a test of r2SCAN's magnetic order (no splitting calculated) gives Li3CaMnN3 in R-3, #148 a HSE06-calculated average altermagnetic (AM) splitting of opposite-spin bands of 0.000 eV.
a study of an altermagnet's splitting in HSE06 (with r2SCAN's k-mesh correction) gives AgNiF4 in P2_1/c, #14 (remark: from a coarse k-mesh) a HSE06-calculated average altermagnetic (AM) splitting of opposite-spin bands of 0.032 eV.
a study of an altermagnet's splitting in HSE06 (with r2SCAN's k-mesh correction) predicts that MnFeO3 in Cc, #9 (remark: from a coarse k-mesh) has a HSE06-calculated average altermagnetic (AM) splitting of opposite-spin bands of 0.062 eV.
a test of r2SCAN+rVV10's magnetic order (no splitting calculated) gives MnWCl7 in C2/m, #12 a HSE06-calculated average altermagnetic (AM) splitting of opposite-spin bands of 0.000 eV.
a study of an altermagnet's splitting in HSE06 (with r2SCAN's k-mesh correction) predicts that RuNbO4 in Pc has a HSE06-calculated average altermagnetic (AM) splitting of opposite-spin bands of 0.100 eV.
a test of r2SCAN's magnetic order (no splitting calculated) predicts that CuFeO(AsO4) in Pnnm, #58 has a HSE06-calculated average altermagnetic (AM) splitting of opposite-spin bands of 0.000 eV.
a test of r2SCAN+rVV10's magnetic order (no splitting calculated) gives TlReOCl4 in C2/m, #12 a HSE06-calculated average altermagnetic (AM) splitting of opposite-spin bands of 0.000 eV.
a test of r2SCAN+U's magnetic order (no splitting calculated) gives TiF2 in Fm-3m a HSE06-calculated average altermagnetic (AM) splitting of opposite-spin bands of 0.000 eV.
a test of r2SCAN+rVV10's magnetic order (no splitting calculated) gives RbCuFeF6 in P1, #1 a HSE06-calculated average altermagnetic (AM) splitting of opposite-spin bands of 0.000 eV.
a test of r2SCAN+rVV10's magnetic order (no splitting calculated) predicts that Ta2VS6 in Cm, #8 has a HSE06-calculated average altermagnetic (AM) splitting of opposite-spin bands of 0.000 eV.
a test of r2SCAN's magnetic order (no splitting calculated) gives CuGeO3 in P21/c a HSE06-calculated average altermagnetic (AM) splitting of opposite-spin bands of 0.000 eV.
a study of an altermagnet's splitting in HSE06 (with r2SCAN's k-mesh correction) gives KMo2Br5F2 in C2, #5 (remark: from a coarse k-mesh) a HSE06-calculated average altermagnetic (AM) splitting of opposite-spin bands of 0.039 eV.